## lithium bismuthate (LiBiO₃) (space group R3̄, No. 148)
r2SCAN+rVV10 results
electron effective mass m*: 0.38 m_e

## Pb₂WO₅ (lead tungsten oxide) (space group C2/m, No. 12)
PBEsol results
electron effective mass m*: 0.85 m_e

## LiBiHf2O6 (space group R3)
LDA results
electron effective mass m*: 0.61 m_e

## Mg₃SiGe₂N₆ (space group P31m, No. 157)
GLLB-SC results
electron effective mass m*: 0.24 m_e

## BaSc2B2O7 (space group R32)
PBEsol results
electron effective mass m*: 0.63 m_e

## MgGeTi₂O₆ (space group R3, No. 146)
PBEsol+U results
electron effective mass m*: 2.30 m_e

## In₄TeSeS₂ (space group Pm, No. 6)
r2SCAN+D3(BJ) results
electron effective mass m*: 0.14 m_e

## Sn₄Ge₄SSe₅Te₂ (space group Pm, No. 6)
GLLB-SC results
electron effective mass m*: 0.29 m_e

## Al₄SbAs₃ (space group P4̄3m, No. 215)
LDA results
electron effective mass m*: 0.11 m_e

## BiSb3Se2Te4 (space group Cm)
PBE results
electron effective mass m*: 0.13 m_e

## NaLiTiCoO4 (space group Cm)
PBE results
remark: doubtful: the gap is so narrow that the bands may be inverted
electron effective mass m*: 2.51 m_e

## WMoSSe₃ (space group Cm, No. 8), 2D sheet, thickness of 2 layers
PBE results
remark: doubtful
electron effective mass m*: 0.58 m_e

## Cd₂Zn₂Te₃Se (space group R3m, No. 160)
r²SCAN results
electron effective mass m*: 0.13 m_e

## ScAlIn₂O₆ (scandium aluminum indium oxide) (space group R3, No. 146)
PBE results
electron effective mass m*: 0.29 m_e

## Al₂TeSe (space group R3m, No. 160)
r2SCAN+rVV10 results
electron effective mass m*: 0.41 m_e

## HfSSe (space group Cm, No. 8), 2D sheet, 1 layer thick
PBE+D3(BJ) results
remark: doubtful
electron effective mass m*: 0.37 m_e

## K₂HN (space group R3m, No. 160)
PBE results
electron effective mass m*: 0.30 m_e

## beta-zirconium chloronitride, 2D sheet, thickness of 2 layers
r2SCAN+D3(BJ) results
electron effective mass m*: 0.54 m_e

## In₄GaP₅ (indium gallium phosphide) (space group R3m, No. 160)
PBE+D3(BJ) results
electron effective mass m*: 0.04 m_e

## AlIn3P2O10 (space group P1)
r²SCAN results
remark: doubtful
electron effective mass m*: 1.08 m_e

## LuScTaNbO₈ (space group P2, No. 3)
r²SCAN results
electron effective mass m*: 2.72 m_e

## InGaS₂ (indium gallium sulfide) (space group R3m, No. 160), 2D sheet, thickness of 2 layers
revPBE+D3(BJ) results
electron effective mass m*: 0.22 m_e

## AlIn5Ga2Te3Se5 (space group Pm)
r2SCAN+D3(BJ) results
electron effective mass m*: 0.15 m_e

## WSSe (space group R3m)
RPBE results
electron effective mass m*: 0.53 m_e